Computed values

rev-vdW-DF2 predicts that Ga2Sb2Te5 [P-3m1, no. 164] has an energy of formation of -0.10 eV per atom.